Computed values

Calculations on Hf2SnTiO8 [I-42m] with r2SCAN meta-GGA yield a density ρ of 8.314 g/cc, a ⟨dNN⟩ of 1.971 angstrom, a unit cell dimension a of 4.999 angstrom, a unit-cell parameter c of 10.41 angstrom and an average Sn-site bond length (8 nearest neighbors) of 2.190 angstrom.